4H-silicon carbide, (F_C–Si_C) defect complex, 4H polytype, charge 0, spin 1/2, on the quasi-cubic site of C and the quasi-cubic site of C, about C1 symmetry, nucleus: C with 4 Si at 1.86 to 1.91 Å, 1.86 Å from the atom with the most spin
functional: HSE06 hybrid DFT
A_iso(¹³C): 42.2 MHz
anisotropic ¹³C HFC A_aniso (A∥ = A_iso + 2A_aniso): 4.42 MHz
local spin population from Voronoi analysis: 0.064 electrons
s-orbital spin population in the atom's PAW sphere: 0.006 electrons
spin-up minus spin-down p occupation in the atom's PAW sphere: 0.018 electrons

cubic diamond (carbon), (Si_C–v_C) defect complex, charge -1, spin 1/2, about C2h symmetry, nucleus: C with 3 C at 1.52 to 1.56 Å and 1 Si at 1.95 Å, 2.68 Å from the atom with the most spin, mean of 2 alike
functional: PBEsol on HSE06 geometries
A_iso(¹³C): -3.22 MHz
anisotropic ¹³C HFC A_aniso (A∥ = A_iso + 2A_aniso): 0.22 MHz
local spin population from Voronoi analysis: 0.003 electrons